formula; case; theory; result
non-polar Pbcn phase of HfO2 with 9.38% of the cations replaced by Y and 9.38% by V; stress-free, one quasi-random Hf26Y3V3O64 cell; r2SCAN+rVV10; "mean Bader charge of Y 2.26 e; mean Bader charge of Hf 2.73 e; mean Bader charge of V 2.39 e; mean Bader charge of O -1.33 e"
HfO2:(Y,P) in the polar Pca2₁ phase, on 3.12% and 3.12% of cation sites respectively; stress-free, one quasi-random Hf30YPO64 cell; r2SCAN+rVV10; "mean Bader charge of Y 2.25 e; mean Bader charge of Hf 2.73 e; mean Bader charge of P 3.83 e; mean Bader charge of O -1.37 e"
(Y, W)-codoped t-ZrO2 (P42/nmc) with dopants on 6.25% and 3.12% of cation sites, respectively; stress-free, one quasi-random Zr29Y2WO64 cell; r2SCAN+rVV10; "mean Bader charge of Y 2.26 e; mean Bader charge of Zr 2.70 e; mean Bader charge of W 3.08 e; mean Bader charge of O -1.34 e"
antipolar Pbca phase of HfO2 with Y substituted on 6.25% of the cation sites and 1.56% of the O sites vacant for charge compensation; clamped to the polar phase's (001) plane at +3% biaxial strain, in its own lowest orientation, one quasi-random Hf30Y2O63 cell; r2SCAN+rVV10; "mean Bader charge of Y 2.26 e; mean Bader charge of Hf 2.73 e; mean Bader charge of O -1.37 e"